alpha-Al₂O₃ [R3̄c], Os dopant on an Al site, charge +2, spin 3/2, about C3 symmetry, nucleus: Al with 6 O at 1.84 to 1.96 Å, 3.33 Å from the atom with the most spin, mean of 3 alike | PBEsol on HSE06 geometries (remark: the isotropic part lacks core polarization) | isotropic ²⁷Al hyperfine coupling a 4.36 MHz | axial ²⁷Al hyperfine coupling b (A∥ = a + 2b) 0.90 MHz